GaN (P42/mnm) / HSE (remark: doubtful: it includes the strain energy of another functional's geometry) / E − E_WZ: 52.02 meV per atom